With DFT-r2SCAN, we obtain for Cd3S6Te2Zn5 (P3m1) a hole mass (harmonic mean over directions) of 0.332 m_e, a shear modulus (Hill average) of 23.56 GPa, a Young's modulus (Hill average) of 62.67 GPa, an elastic constant C11 of 93.64 GPa and an elastic constant C12 of 46.49 GPa.